We ran DFT-r2SCAN on WRuCu2Al6 (space group Amm2) and found that its formation energy per atom is -0.22 eV atom⁻¹.
We ran MACE-MPA-0 (machine-learned potential) on a neutral Sn antisite on the Te site in rhombohedral Sn2AgTeSe3 (space group No. 166) (28-atom host supercell, chemical potentials taken from the elemental phases) and found that its formation energy E_f is 0.84 eV.
We ran DFT-HSE06 on MgCe (space group Pm-3m) (remark: doubtful) and found that its magnetic moment per atom is 0.11 μB per atom.
When Ta5W4Co (space group P4/mmm) is calculated with DFT-r2SCAN, the V/N is 16.3 Å³/atom.
When orthorhombic Cr3C2 (space group No. 63) is calculated with DFT-HSE06, the electronic DOS in a window of about ±0.2 eV centered on the Fermi energy is 0.418 states/eV per atom.
When the (110) surface plane of tetragonal SnS (space group No. 87) (film thickness 11.8 Å) is calculated with DFT-r2SCAN, the calculated band gap Eg is 1.56 eV. When bulk SnS (phase not stated) is measured, the band gap is 1.1 eV (indirect, bulk).
When Sr2YS3 (space group P-3m1) is calculated with DFT-r2SCAN, the calculated band gap Eg is 0.00 eV.
When the (10-11) surface plane of rhombohedral PdCo4 (space group No. 166) (film thickness 6.6 Å) is calculated with DFT-PBEsol, the workfunction is 4.75 eV.
When Nb3CN2 (space group Immm) is calculated with PET-OMat-S (machine-learned potential) (remark: without LO-TO splitting), the highest optical phonon frequency at Γ is 704 cm-1.
We ran DFT-r2SCAN on hexagonal Ga4Au6SrBa (space group No. 191) and found that its formation energy per atom is -0.49 eV atom⁻¹.
We ran DFT-HSE06 on Mg substituting for In in SrScPt2In (space group I-4m2) (1 in 5) and found that its substitution energy is 0.11 eV.
We ran DFT-r2SCAN on tetragonal Ni3Ti2Sc (space group No. 123) and found that its V/N is 14.2 Å³/atom.
We ran DFT (LDA) on neutral H at an interstitial site in orthorhombic Tl3RbI4 (space group No. 65) (32-atom host supercell, chemical potentials taken from the elemental phases) (remark: doubtful: it includes the strain energy of another functional's geometry) and found that its formation energy E_f is 1.82 eV.
When a sheet of SbBO3 (space group P-1) (4 layers) is calculated with rVV10, the electron band mass is 1.42 m₀.
When Cs substituting for Ba in Ba2LaTaO6 (space group R-3) (12.5% Cs) is calculated with DFT-r2SCAN, the a-axis lattice constant is 6.164 Å, the c-axis length is 14.90 Å, the mean dopant–neighbour distance over the 3 closest atoms is 2.993 Å and the ΔV/V (per-atom volumes) is 0.892 %.
We ran DFT-PBEsol on monoclinic Sc8C2N2Se3S (space group No. 12) and found that its formation energy per atom is -1.60 eV atom⁻¹.